- amorphous Si61Al15Mg13Ca11 oxynitride with 45% N: r²SCAN+rVV10 (remark: a learned potential made the glass) Cahill-Pohl minimum thermal conductivity at 300 K 1.3 W/(m·K), Cahill-Pohl lower limit to the thermal conductivity at high T 1.7 W/(m·K), v_L 7.65 km s⁻¹, shear sound velocity 4.37 km s⁻¹
- a-Si0.605C0.395:H (24 at.% H, mass density 1.806 g cm⁻³): r²SCAN+rVV10 (remark: a learned potential made the glass) Young modulus 79.800 GPa, mean bond length 1.973 Å, formation energy 0.164 eV per atom, hydrostatic pressure P -2.574 GPa
- amorphous Sn45In42Zn13 oxide: r²SCAN+rVV10 (remark: a learned potential made the glass; this method failed its lab check; its conductivities tend to be low) κ_AF(600 K) 0.932 W/(m·K)
- a-Si30.3Zr6.1Al1.9O33.3N28.3: r²SCAN+rVV10 (remark: a learned potential made the glass) isochoric specific heat capacity from harmonic phonons at 500 K 0.829 J g⁻¹ K⁻¹, isochoric specific heat capacity from harmonic phonons at 600 K 0.883 J g⁻¹ K⁻¹